DFT results

Q: What does r²SCAN give for CoO4Ru (space group Cmmm)?
A: The highest magnetic moment on any atom is 0.36 μB, the magnetization is 0.00 T, the absolute value of the spin polarization at E_F is 0.0 % and the ferromagnetic stabilization energy relative to the lowest competing magnetic order is -14 meV per magnetic atom.

Task: estimate the r²SCAN result for Al5CuTi2 (space group P4/mmm) (remark: metallic, and in good metals electrons carry most of the heat).
Answer: electron thermal conductivity k_e at 300 K (WF law) 87.00 W/(m K), mean sound velocity (Debye average) 5.17 km/s, maximum sound velocity over all directions 7.83 km/s, speed of the slowest acoustic mode in its slowest direction 4.40 km/s, longitudinal acoustic impedance of the polycrystalline aggregate 31.4 MRayl and amorphous limit of the lattice thermal conductivity at 300 K from the Cahill model 1.24 W/(m K)

Task: estimate the r2SCAN+rVV10 result for Li2BaGeSe4 (space group I-42m).
Answer: enthalpy of formation -1.3 eV per atom

Q: What does r2SCAN+rVV10 give for Br2FFe2O (space group P-1)?
A: The ρ is 4.05 g/cm^3, the formation energy with respect to competing phases is 56 meV per atom and the cohesive energy E_c is 4.12 eV per atom.

Task: estimate the r2SCAN+rVV10 result for orthorhombic AlGdO3.
Answer: highest magnetic moment on any atom 6.86 μB, magnetization 0.00 T and ferromagnetic stabilization energy relative to the lowest competing magnetic order -2 meV per magnetic atom
Measurements on it find an ordered moment of 6.1 μB (for Gd, below 0.83 of the Néel temperature, neutron diffraction).

Task: estimate the r2SCAN+rVV10 result for MnS2V (space group R3m).
Answer: mean atomic volume 18 Å3/atom

Task: estimate the r²SCAN result for GaLiO6Pd2 (space group C2/c).
Answer: enthalpy of formation -1.1 eV per atom

Q: What does r²SCAN give for Al2Y3 (space group P4_2/mnm)?
A: The ρ is 4.08 g/cm^3 and the cohesive energy E_c is 4.29 eV per atom.
As measured, Al2Y3 (phase not stated) has a density of 4.101 g/cm³ (X-ray density).